rev-vdW-DF2 run on Pt2ZrSe3Te3 (Cm) finished: volume = 24.9 Å³/atom
r²SCAN+D3(BJ) run on Al2PAs (P3m1), (11-20) slab, t_film = 7.9 Å (remark: doubtful: it includes the strain energy of another functional's geometry) finished: surface formation energy = 0.97 J/m2
r2SCAN run on YZnSiN3 (Cc) (remark: doubtful) finished: hole eff. mass (directional harmonic avg.) = 1.599 m_0
SCAN run on GaInSeTe (R3m) finished: hole eff. mass (directional harmonic avg.) = 0.176 m_0
PBE run on ZnPtSc2 (Fm-3m), (110) slab, t_film = 6.9 Å finished: electronic density of states near the Fermi level (within about 0.2 eV) = 0.888 states/eV per atom
PBE run on MoVN2 (P63/mmc), (10-10) slab, t_film = 7.3 Å finished: surface formation energy = 2.47 J/m2
PBE run on Mo, (110) film, about 9 Å thick, with Fe for the outermost Mo finished: WF = 4.32 eV
LDA run on Sc4Y3LaO12 (Pm) (remark: doubtful: it includes the strain energy of another functional's geometry) finished: mixing energy relative to LaScO3 and YScO3 in the Pnma structure = 9.463 meV per atom
r2SCAN run on SiGe2N4 (P21/m), (010) slab, t_film = 6.0 Å finished: surface formation energy = 2.40 J/m2
PBEsol run on GaInAg2Se4 (I-4), (100) slab, t_film = 9.0 Å finished: surface formation energy = 0.61 J/m2
HSE06@PBE run on SiGe (Pmma), (001) slab, 16.8 Å thick hydrogen-passivated film finished: calculated band gap = 1.42 eV; vs experimental value: Si0.5Ge0.5 (alloy, amorphous): optical gap 1.43 eV (film, hydrogenated a-Si,Ge:H, about 50 at.% Ge, magnetron sputtered, Tauc plot)
PBE run on TaZrC2 (P4/mmm) finished: volume = 12.0 Å³/atom
HSE06@PBE run on HfSiC2 (P3m1), (11-20) slab, t_film = 8.3 Å finished: EA = 2.62 eV
HSE06@PBE run on ZrLa2BaO6 (P21/c) finished: calculated band gap = 3.95 eV
r2SCAN run on zinc-blende aluminum arsenide (F-43m) finished: arithmetic mean of the Voigt and Reuss shear moduli = 45.21 GPa, VRH Young's modulus = 113.3 GPa, C11 = 117.6 GPa, C12 = 56.12 GPa, C44 = 58.54 GPa; vs experimental value: shear modulus 42.4 GPa, Young's modulus 116 GPa, C11 119.3 GPa (zinc blende, 300 K), C12 57.2 GPa (zinc blende, 300 K), C44 57.2 GPa (zinc blende, 300 K)
PBEsol run on Si2COS (Cc) finished: conduction-band effective mass = 0.63 m_0
MACE-MPA-0 (machine-learned potential) run on PdPtSi (I-4m2) (remark: doubtful) finished: bulk modulus B = 165 GPa
r2SCAN run on BN, neutral N vacancy in a sheet, 32-atom cell finished: EA = 2.29 eV
PBE run on Ge2Sb2Te5 (Cm) finished: E_form = -0.07 eV per atom; vs experimental value: Ge2Sb2Te5 (layered tetradymite-like, P-3m1): formation enthalpy -96.16 kJ/mol (298 K, silver-saturated, extrapolated from 455-505 K, EMF of galvanic cells)
PBE run on orthorhombic NiTiSi, (100) slab, t_film = 9.2 Å finished: WF = 4.70 eV
PBE run on Hf3S4Se2, two-dimensional crystal finished: EA = 5.03 eV
r2SCAN run on lead(II) sulfite (P21/m) finished: E_form = -1.45 eV per atom; vs experimental value: PbSO3 (phase not stated): formation enthalpy -669.9 kJ/mol (298 K)
vdW-DF-cx run on selenium monosulfide (C2) finished: volume = 22.5 Å³/atom
rVV10 run on MnFePBr (Pmm2), sheet, 1 layer finished: E_form = -0.01 eV per atom
HSE06 run on Sn3HfC4 (P-43m) (remark: doubtful: it includes the strain energy of another functional's geometry) finished: mixing energy relative to HfC and SnC in the F-43m structure = 50.25 meV per atom
r2SCAN run on Ru2LuSi2 (I4/mmm) finished: electronic density of states near the Fermi level (within about 0.2 eV) = 0.446 states/eV per atom
MS2 run on cubic diamond (carbon), (111) slab, 14.4 Å thick hydrogen-passivated film finished: VBM depth below vacuum = 3.74 eV
PBE+D4 run on GaAl2As2Sb (P3m1), neutral Ga-on-Al antisite (next to 1 As and 3 Sb), 24-atom cell finished: calculated occupied-unoccupied gap = 0.016 eV
PBE run on Al4GaP5 (R3m) finished: calculated minimum direct band gap = 2.089 eV
MACE-MPA-0 (machine-learned potential) run on NiPtSi (Imm2), Pd-for-Ni substitution, +3% biaxial strain in the (110) plane, 1/8 doping finished: substitutional energy = -0.18 eV
HSEsol run on TiGeO4 (Cmmm), neutral Ge-on-Ti antisite, 24-atom supercell finished: calculated largest spacing between adjacent energy levels near the Fermi level = 3.188 eV, calculated occupied-unoccupied gap = 3.188 eV
PBEsol run on Al3Ga2P5 (Cm), (010) slab, t_film = 5.8 Å finished: EA = 5.20 eV